Relaxed structures from a DFT study of the hcp Ru(0001) / 1 atomic plane of rock-salt TiN(001) / hcp Ru(0001) junction

They can include metastable forms and reference structures, such as a clean host or a free molecule. Learned potentials proposed many of the starting structures, and made any amorphous part.

One of the parted halves (Ru80), relaxed in r2SCAN with the first 32 atoms held:
80
Lattice="9.6549 0 0 2.9465 10.3986 0 0 0 35" pbc="T T F"
Ru 4.085 0.215 6.5
Ru 6.683 0.865 6.5
Ru 9.281 1.515 6.5
Ru 2.224 2.165 6.5
Ru 4.822 2.815 6.5
Ru 7.42 3.464 6.5
Ru 10.018 4.114 6.5
Ru 2.961 4.764 6.5
Ru 5.558 5.414 6.5
Ru 8.156 6.064 6.5
Ru 10.754 6.714 6.5
Ru 3.697 7.364 6.5
Ru 6.295 8.014 6.5
Ru 8.893 8.664 6.5
Ru 11.491 9.314 6.5
Ru 4.434 9.964 6.5
Ru 9.654 0.002 8.636
Ru 2.597 0.652 8.636
Ru 5.195 1.302 8.636
Ru 7.793 1.952 8.636
Ru 10.391 2.601 8.636
Ru 3.334 3.251 8.636
Ru 5.931 3.901 8.636
Ru 8.529 4.551 8.636
Ru 11.127 5.201 8.636
Ru 4.07 5.851 8.636
Ru 6.668 6.501 8.636
Ru 9.266 7.151 8.636
Ru 11.864 7.801 8.636
Ru 4.807 8.451 8.636
Ru 7.405 9.101 8.636
Ru 10.002 9.75 8.636
Ru 4.086 0.214 10.773
Ru 6.684 0.863 10.773
Ru 9.282 1.513 10.773
Ru 2.225 2.163 10.773
Ru 4.822 2.813 10.772
Ru 7.42 3.463 10.772
Ru 10.018 4.113 10.773
Ru 2.961 4.763 10.773
Ru 5.559 5.413 10.773
Ru 8.157 6.063 10.773
Ru 10.755 6.713 10.772
Ru 3.698 7.362 10.773
Ru 6.296 8.012 10.772
Ru 8.894 8.662 10.773
Ru 11.492 9.312 10.773
Ru 4.434 9.962 10.773
Ru 0 0.001 12.925
Ru 2.598 0.651 12.925
Ru 5.196 1.3 12.926
Ru 7.794 1.951 12.925
Ru 0.737 2.6 12.926
Ru 3.335 3.25 12.926
Ru 5.933 3.9 12.925
Ru 8.531 4.55 12.926
Ru 1.474 5.2 12.925
Ru 4.071 5.85 12.925
Ru 6.669 6.5 12.926
Ru 9.267 7.15 12.925
Ru 2.21 7.8 12.925
Ru 4.808 8.45 12.925
Ru 7.406 9.1 12.925
Ru 10.004 9.749 12.925
Ru 4.089 0.212 14.982
Ru 6.687 0.861 14.981
Ru 9.284 1.512 14.982
Ru 2.228 2.161 14.982
Ru 4.826 2.812 14.981
Ru 7.424 3.462 14.981
Ru 10.023 4.112 14.981
Ru 2.964 4.762 14.981
Ru 5.563 5.411 14.982
Ru 8.16 6.06 14.982
Ru 10.758 6.712 14.982
Ru 3.701 7.361 14.981
Ru 6.299 8.011 14.981
Ru 8.897 8.661 14.981
Ru 11.496 9.31 14.981
Ru 4.437 9.961 14.981

One of the parted halves (N11Ru80Ti11), relaxed in r2SCAN with the first 32 atoms held:
102
Lattice="9.6549 0 0 2.9465 10.3986 0 0 0 35" pbc="T T F"
Ru 9.666 0.092 26.097
Ru 2.609 0.742 26.097
Ru 5.207 1.392 26.097
Ru 7.805 2.042 26.097
Ru 10.403 2.692 26.097
Ru 3.346 3.342 26.097
Ru 5.944 3.992 26.097
Ru 8.542 4.642 26.097
Ru 11.14 5.292 26.097
Ru 4.083 5.942 26.097
Ru 6.681 6.592 26.097
Ru 9.278 7.241 26.097
Ru 11.876 7.891 26.097
Ru 4.819 8.541 26.097
Ru 7.417 9.191 26.097
Ru 10.015 9.841 26.097
Ru 4.098 0.306 28.233
Ru 6.696 0.955 28.233
Ru 9.294 1.605 28.233
Ru 2.237 2.255 28.233
Ru 4.834 2.905 28.233
Ru 7.432 3.555 28.233
Ru 10.03 4.205 28.233
Ru 2.973 4.855 28.233
Ru 5.571 5.505 28.233
Ru 8.169 6.155 28.233
Ru 10.767 6.805 28.233
Ru 3.71 7.455 28.233
Ru 6.308 8.104 28.233
Ru 8.906 8.754 28.233
Ru 11.503 9.404 28.233
Ru 4.446 10.054 28.233
N 2.97 9.918 16.905
N 4.945 4.328 17.185
N 5.901 1.403 17.328
N 8.771 2.339 17.338
N 6.663 8.163 17.339
N 9.64 8.961 17.318
Ti 7.808 0.468 17.396
Ti 0.882 1.345 17.361
N 2.036 3.26 17.376
N 7.815 5.275 17.386
N 10.682 6.199 17.381
N 3.848 7.135 17.381
Ti 4.068 2.579 17.539
Ti 2.938 5.302 17.528
Ti 5.906 6.159 17.477
Ti 8.812 7.078 17.476
Ti 11.593 8.134 17.468
Ti 4.705 8.895 17.48
Ti 7.896 9.874 17.546
Ti 6.837 3.314 17.558
Ti 9.716 4.253 17.59
N 2.724 0.635 18.171
Ru 2.23 2.314 19.423
Ru 9.23 1.63 19.465
Ru 3.719 7.43 19.547
Ru 9.033 8.784 19.547
Ru 6.624 0.997 19.588
Ru 8.12 6.022 19.608
Ru 10.754 6.672 19.58
Ru 6.389 8.091 19.561
Ru 4.089 0.34 19.72
Ru 11.531 9.49 19.7
Ru 4.472 10.118 19.674
Ru 5.558 5.441 19.78
Ru 4.834 2.928 19.854
Ru 7.412 3.547 19.898
Ru 10.042 4.172 19.925
Ru 2.986 4.815 19.862
Ru 4.839 8.543 21.724
Ru 7.441 9.165 21.741
Ru 9.674 0.107 21.791
Ru 4.088 5.971 21.84
Ru 6.677 6.599 21.758
Ru 9.27 7.234 21.753
Ru 11.877 7.89 21.754
Ru 10.025 9.837 21.766
Ru 2.598 0.752 21.89
Ru 5.194 1.369 21.852
Ru 7.796 2.003 21.853
Ru 0.766 2.625 21.866
Ru 3.334 3.3 21.906
Ru 8.552 4.648 21.919
Ru 11.156 5.324 21.889
Ru 5.954 3.989 21.96
Ru 3.707 7.477 23.938
Ru 8.903 8.751 23.932
Ru 4.096 0.285 23.972
Ru 6.691 0.933 23.96
Ru 9.284 1.594 23.971
Ru 2.234 2.245 23.983
Ru 4.833 2.896 24.003
Ru 7.445 3.544 23.996
Ru 10.045 4.195 23.981
Ru 2.978 4.86 23.974
Ru 5.571 5.53 23.979
Ru 8.163 6.176 23.962
Ru 10.757 6.826 23.954
Ru 6.31 8.104 23.959
Ru 11.502 9.398 23.951
Ru 4.44 10.036 23.963
